When Ga-site Cr in beta-Ga2O3 in C2/m (charge +1, spin 1, on the Ga site with 6 O at a mean 2.00 Å, about Cs symmetry, nucleus: Cr with 6 O at 1.85 to 2.02 Å, part of the defect and with the most spin) is calculated with HSE06 (remark: transition-metal guests' couplings missed their lab check; the orbital term is left out, and may be large), the A_iso(⁵³Cr) is 28.7 MHz and the anisotropic hyperfine constant b of ⁵³Cr (A∥ = a + 2b) is -9.40 MHz.
We ran PBEsol on HSE06 geometries on Si-site Cr in β-Si3N4 in P63/m (charge +1, spin 1/2, about Cs symmetry, nucleus: Cr with 4 N at 1.77 to 1.79 Å, part of the defect and with the most spin) (remark: transition-metal guests' couplings missed their lab check; the orbital term is left out, and may be large) and found that its A_iso(⁵³Cr) is 19.9 MHz and its anisotropic hyperfine constant b of ⁵³Cr (A∥ = a + 2b) is -21.9 MHz.